DFT results

At the r²SCAN+rVV10 level, a free-standing (001) film of 7 cation layers cut from polar orthorhombic (Pca21) HfO2 (polar axis c, bare, faces named by its polarization as cut) (remark: this method missed its lab check; the film left that phase as it relaxed, and what it became depends on the search) shows a relaxation of the metal-layer spacing d_1,2 compared with the bulk crystal (first layer on the positive side of the polarization) of 4.7 %, a relaxation of the metal-layer spacing d_2,3 compared with the bulk crystal (first layer on the positive side of the polarization) of 4.2 %, a relaxation of the metal-layer spacing d_3,4 compared with the bulk crystal (first layer on the positive side of the polarization) of 4.1 %, a relaxation of the metal-layer spacing d_4,5 compared with the bulk crystal (first layer on the positive side of the polarization) of 4.5 %, a relaxation of the metal-layer spacing d_5,6 compared with the bulk crystal (first layer on the positive side of the polarization) of 4.2 % and a relaxation of the metal-layer spacing d_6,7 compared with the bulk crystal (first layer on the positive side of the polarization) of 8.4 %.
According to r²SCAN+rVV10, a free-standing (001) film of 4 cation layers cut from monoclinic (P21/c) Hf0.5Zr0.5O2 (Hf and Zr in alternate planes, with 2 H2O taken up on each face per 27 Å² cell) (remark: not checked against measurements; sensitive to the arrangement of H) has a percent change in the distance between cation planes 1 and 2 with respect to the bulk (counting from the side with the higher vacuum level) of 1.2 %, a percent change in the distance between cation planes 2 and 3 with respect to the bulk (counting from the side with the higher vacuum level) of 0.2 % and a percent change in the distance between cation planes 3 and 4 with respect to the bulk (counting from the side with the higher vacuum level) of 1.1 %.